Computed values

At the RPBE//r²SCAN+rVV10 level, dicarbonyl(cyclopentadienyl)cobalt adsorbed on bare Ru(0001) surface (1.01 nm² supercell) (remark: not checked against measurements) shows a molecular E_ads, negative for exothermic adsorption of -1.30 eV.
At the ωB97M-V//r²SCAN+rVV10 level, TiCl4 adsorbed on a full inhibitor layer of acetic acid (bound by AcOH + NH2* → C2H3O2* + NH3; 4.3 per nm²), less one molecule per cell, on amorphous Si3N4 with 4.3 NH2 and 4.3 NH per nm² (1.16 nm² cell) (remark: not checked against measurements; one patch of a glass that a learned potential made; the slab has a lower form) shows a molecular E_ads, negative for exothermic adsorption of -1.52 eV.
According to ωB97M-V//r²SCAN+rVV10, bis(cyclopentadienyl)dimethylhafnium adsorbed on a full inhibitor layer of (dimethylamino)trimethylsilane (bound by SiMe3(NMe2) + H* → SiC3H9* + C2H7N; 2.8 per nm²) on OH-terminated amorphous SiO2 (4.1 OH nm⁻²) (1.45 nm² supercell) (remark: not checked against measurements; one patch of a glass that a learned potential made; the slab has a lower form) has a molecular E_ads, negative for exothermic adsorption of -0.71 eV.
According to optB88-vdW//r²SCAN+rVV10, HfI4 adsorbed on a full inhibitor layer of ethanol (bound by EtOH → C2H5O* + ½ H2; 6.7 per nm²) on bare W(110) surface (1.48 nm² supercell) (remark: not checked against measurements) has a molecular E_ads, negative for exothermic adsorption of -0.75 eV.
At the optB88-vdW//r²SCAN+rVV10 level, tetrakis(dimethylamido)hafnium adsorbed on a full inhibitor layer of (dimethylamino)trimethylsilane (bound by SiMe3(NMe2) + H* → SiC3H9* + C2H7N; 2.5 per nm²) on OH-terminated amorphous HfO2 (6.7 OH nm⁻²) (1.19 nm² supercell) (remark: not checked against measurements; one patch of a glass that a learned potential made) shows a molecular E_ads, negative for exothermic adsorption of -1.22 eV.
At the optB88-vdW//r²SCAN+rVV10 level, HfCl4 adsorbed on a full inhibitor layer of trimethoxy(propyl)silane (bound by Si(nPr)(OMe)3 + H* → SiC5H13O2* + CH4O; 2.0 per nm²), less one molecule per cell, on OH-terminated amorphous TiO2 (4.1 OH nm⁻²) (1.46 nm² supercell) (remark: not checked against measurements; one patch of a glass that a learned potential made) shows a molecular E_ads, negative for exothermic adsorption of -1.79 eV.
According to HSE06-D3(BJ)//r²SCAN+rVV10, CF3COOH adsorbed on OH-terminated amorphous Al2O3 (7.2 OH nm⁻²) (1.11 nm² supercell) (remark: not checked against measurements; one patch of a glass that a learned potential made; the slab has a lower form) has a molecular E_ads, negative for exothermic adsorption of -1.27 eV.